Simulation summary

Within GAM, Ga4In4P5As3 (space group Pmm2) is found to have a formation enthalpy of -0.18 eV per atom.
InGaSe3 (space group R3m) was studied in BEEF-vdW, where its formation enthalpy equals -0.43 eV per atom.